Simulation summary

r2SCAN-D4//ωB97X-D3(BJ) run on gas-phase dissociation W(CO)4(py) → W(CO)4 + pyridine, py: pyridine (remark: not checked against measurements) finished: BDE(0 K) = 1.82 eV
PBEsol ΔSCF on HSE06 geometries run on monoclinic HfO2(001) on amorphous SiO2, Hf atom (bonded to 6 O at 2.04 to 2.31 Å; 2.0 Å from the defect's centre; 3.9 Å into the monoclinic HfO2 from the interface) at an O vacancy (charge -2; 2.5 Å into the monoclinic HfO2 from the interface) in a stack (remark: atoms' shifts narrowly missed their lab check; one small model of the interface; the frozen core made Hf's shifts 21% too large in test molecules) finished: ΔBE (Hf 4f, same atom, with defect minus without) = -1.97 eV, initial-state part of the defect-induced Hf 4f BE shift (same atom, with vs. without the defect) = -1.28 eV, final-state component of the Hf 4f CLS vs. the same atom in the defect-free cell = -0.69 eV
a mean-field microkinetic model on rev-vdW-DF2 (worse than guessing on published processes) run on thermal ALD of CoSi2 on Si-terminated CoSi2(111) from Co2(CO)8, then SiH4, doses: 10 Pa for 2 s then 100 Pa for 10 s, with 5 s purges (remark: this model missed its lab check; growth from the precursor alone may be false; the model has no sink for the precursor's carbon, so any that stays limits growth; unlimited, CVD-like growth from an endless supply of gas, with solid C favoured) finished: net Co gain per ALD cycle at a substrate temperature of 400 °C = 69 atoms/nm², net Si gain per ALD cycle at a substrate temperature of 400 °C = 140 atoms/nm²
r2SCAN ΔSCF on r2SCAN+rVV10 geometries run on OH-terminated amorphous InGaZnO4 (6.9 OH nm⁻²), N atom (bonded to 2 C and Hf, and to Ga of the surface) of intact adsorbed HfCp(NMe2)3, adsorbed at an areal density of 0.86/nm² (remark: not checked against measurements; one small patch, and a learned potential made the glass; the surface is metastable, as it has a lower form) finished: N 1s core-level shift (CLS) vs. N bonded to 2 C and Hf in gas-phase CpHf(NMe2)3, averaged over 3 such atoms = 0.40 eV, initial-state term of the N 1s BE shift, ref. N bonded to 2 C and Hf in gaseous HfCp(NMe2)3 (average of 3 such atoms) = 1.30 eV, core-hole screening contribution to the nitrogen 1s shift relative to N bonded to 2 C and Hf in gaseous HfCp(NMe2)3, mean of 3 such atoms = -0.90 eV
r2SCAN on HSE06 geometries run on diamond-cubic germanium [Fd-3m, #227], Cu(Ge) defect, at the measured lattice, charge 0, spin 1/2, about Cs symmetry, nucleus: Ge with 4 Ge at 2.44 to 2.45 Å, 3.96 Å from the atom with the most spin, mean of 2 alike (remark: probably depends on the cell's size; sensitive to the k-mesh) finished: net unpaired spin inside the atomic Voronoi polyhedron = 0.016 electrons
PBE0-D3(BJ) on r2SCAN+rVV10 geometries run on normal-density amorphous SiO2 generated by bond switching, reaction Si-O + HCl → Si-Cl + H-O of one molecule with one Si-O bond, one scissile bond of 1.62 Å selected for a low-lying transition state, with 4 O around the target Si and 2 Si around the leaving O, whose other bond is at 122° to it (remark: the glass is a bond-switching model; the attacked bond doesn't fully break) finished: theoretical Eg(Γ) at the transition state = 7.27 eV, theoretical Γ-point band gap of the product supercell = 7.24 eV
r2SCAN+rVV10 run on AlGaTe3 monolayer, α-In2Se3 structure, tellurium-aluminum-tellurium-gallium-tellurium from the bottom, the polar form is the one with its fourfold metal below, lowest form kept from a search in a 2×2 cell, on the polar form's lattice, space group P3m1 (remark: not checked against measurements; the gap closes away from the polar form, so it's sensitive to the k-mesh; the polar form is unstable; only roughly relaxed, and may have returned to the polar or another known form) finished: total-energy difference E − E(polar) = -346.00 meV per 5-atom cell
PBEsol (partly with r2SCAN force constants) + T-matrix and Boltzmann transport run on wurtzite indium(III) nitride, La(In) defect, neutral charge state, defect density 1×10²⁰ cm⁻³ (remark: the same calculation in r2SCAN missed its lab check; the host's gap nearly or wholly closes in this functional) finished: mode-averaged phonon-defect scattering rate at 0.5 THz with only the interatomic force constants (IFCs) perturbed = 0.055 ns⁻¹, mode-averaged phonon-defect scattering rate at 1 THz with only the interatomic force constants (IFCs) perturbed = 0.91 ns⁻¹, mode-averaged phonon-defect scattering rate at 1.5 THz with only the interatomic force constants (IFCs) perturbed = 5.9 ns⁻¹, mode-averaged phonon-defect scattering rate at 2 THz with only the interatomic force constants (IFCs) perturbed = 42 ns⁻¹, mode-averaged phonon-defect scattering rate at 3 THz with only the interatomic force constants (IFCs) perturbed = 25 ns⁻¹, mode-averaged phonon-defect scattering rate at 4 THz with only the interatomic force constants (IFCs) perturbed = 8.8 ns⁻¹
PBEsol ΔSCF on r2SCAN+rVV10 geometries run on AlN(0001) with OH (θ = 3/4) and H2O (θ = 1/4) coadsorbed on separate top-layer Al atoms, Hf atom (in C8H26HfN4; bonded to 4 N, and to O of the surface) of reacted Hf(NMe2)4 (turned into C8H26HfN4 (with H2 from the slab, on O)), adsorbed at an areal density of 1.00/nm² (remark: not checked against measurements; the slab has an unscreened polarization field; the surface is metastable, as it has a lower form; other products may be lower; less sure for a transition metal in a compound) finished: Hf 4f7/2 core-level binding energy shift relative to hafnium bonded to 4 nitrogen atoms in gas-phase tetrakis(dimethylamido)hafnium = 1.66 eV
r2SCAN + harmonic transition-state theory run on O vacancy close to the Si(001)/HfO2 interface, 2.7 Å into the amorphous HfO2 from interface 1, the upper (001) face of Si against HfO2, total charge +1, reaction: H in the O vacancy → the vacancy + H on a nearby anion (remark: one path at one site in one model; only H's modes are counted; no tunnelling; not checked against measurements) finished: ratio of forward rate constants for H and D, kf(H)/kf(D), at 125 °C = 1.4, ratio of forward rate constants for H and D, kf(H)/kf(D), at 400 °C = 1.4, kH/kD for the reverse reaction at 125 °C = 3.9, kH/kD for the reverse reaction at 400 °C = 2.5
HSE06 run on tetragonal BTO, substitutional vanadium on the Ti site, μi = μi(pure element) for every species (remark: the perfect host is probably unstable at 0 K; a hybrid suits this metal reservoir poorly; not checked against measurements) finished: defect formation energy at mid-gap = 1.62 eV, lowest-formation-energy charge state at midgap = 1 e, formation energy in the +1 charge state with the Fermi level at the valence band maximum = -0.06 eV, formation energy in the 0 charge state with the Fermi level at the valence band maximum = 1.93 eV, formation energy in the -1 charge state with the Fermi level at the valence band maximum = 4.29 eV, formation energy in the -2 charge state with the Fermi level at the valence band maximum = 7.26 eV
LDA run on Al/V co-doped tetragonal ZrO2 (P42/nmc) with 3.12% Al and 3.12% V on the cation sites, σ = 0, single SQS configuration, Zr30AlVO64 (remark: not checked against measurements) finished: pseudocubic lattice parameter, shortest axis = 5.020 Å, intermediate pseudo-cubic cell parameter = 5.034 Å, longest pseudocubic lattice constant = 5.098 Å